First-principles data

Task: estimate the SCAN result for In4SbP3 (P-43m).
Answer: formation enthalpy -0.25 eV/atom

Task: estimate the PBEsol result for Cu2AlInTe4 (I-4).
Answer: formation enthalpy -0.26 eV/atom

Q: What does r2SCAN give for cubic ordered Cs₀.₇₅K₀.₂₅Cl (Pm3̄m, cubic)?
A: The computed VBM–CBM gap is 5.31 eV.

Q: What does SCAN give for rhombohedral CdSnSSe (R3m, rhombohedral)?
A: The computed VBM–CBM gap is 0.18 eV.